Simulation summary

Crystal; Symmetry; Method; Remark; Energy of mixing from BeZnSi2P4 and BeZnSi2Sb4 in the I-4 structure [meV/atom]
ZnBeSi2Sb2P2; C2, #5; WC; doubtful: it includes the strain energy of another functional's geometry; 72.20